Computed values

Within r2SCAN+U, V$_{4}$TiMnO$_{12}$ [C2, No. 5] is found to have an average QTAIM charge of Mn of 1.61 e, an average QTAIM charge of Ti of 2.43 e, an average QTAIM charge of V of 2.26 e and an average QTAIM charge of O of -1.09 e.